First-principles data

RPBE on rescaled PBEsol geometries predicts that the ledge along [1̄21̄0] on the (101̄0)-oriented surface of cobalt (P6₃/mmc) ((202̄1) vicinal slab, no reconstruction, step height 1 layer, terrace width 7.9 Å, short first interlayer spacing on the terrace, second-lowest-energy step-edge termination (PBEsol), minimum coordination number 6 at Co) (remark: the same calculation in r2SCAN+rVV10 missed its lab check) has an E_step per period along the step of 552 meV and a ledge energy per unit length of 219.7 meV/Å.